First-principles data

formula & case & functional & remark & result \\
\hline
amorphous InGaZnO4 of low density (5.53 g/cm³) & O atom (bonded to 1 In, 1 Ga and 1 Zn; 2.99 Å from the defect) at interstitial H (charge -1; as a hydroxyl; nearest metals Ga at 2.4 Å, In at 2.6 Å, In at 2.8 Å, Ga at 2.8 Å and In at 2.8 Å) & HSE06 on r2SCAN geometries & such values missed their lab check; a learned potential made the glass; the structure isn't a minimum in HSE06; metals trap two of the electrons, and in HSE06 such forms are almost never as stable as charge +1; includes a lasting rearrangement of the glass & nuclear quadrupole coupling constant C_Q of ¹⁷O 5.08 MHz \\
amorphous 4:2:3 indium-gallium-zinc oxide & O atom (bonded to 1 In, 1 Ga and 1 Zn at 1.85 to 2.19 Å), defect-free, melt-quenched sample 3 & r²SCAN & such values missed their lab check; a learned potential made the glass & nuclear quadrupole coupling constant C_Q of ¹⁷O 5.64 MHz; EFG tensor asymmetry 0.20 \\
amorphous 2:1:1 indium-gallium-zinc oxide & O atom (neighbours Ga at 1.86 Å (which has 5 O), Zn at 1.87 Å (4 O), In at 2.05 Å (5 O); 2.51 Å from the defect) at an O vacancy (charge +2; the missing O was bonded to 2 In and 2 Zn; nearest metals Zn at 2.2 Å, Zn at 2.4 Å, In at 2.5 Å, In at 2.7 Å and Ga at 2.9 Å) & LAK on r2SCAN geometries & such values missed their lab check; a learned potential made the glass; includes a lasting rearrangement of the glass & nuclear quadrupole coupling constant C_Q of ¹⁷O 3.22 MHz; EFG tensor asymmetry 0.13 \\
gallium zinc oxide (amorphous, 1 Ga per 2 Zn) & O atom (bonded to 1 Ga and 3 Zn at 1.87 to 2.47 Å), defect-free, melt-quenched sample 2 & HSE06 on r2SCAN geometries & such values missed their lab check; a learned potential made the glass & nuclear quadrupole coupling constant C_Q of ¹⁷O -3.67 MHz \\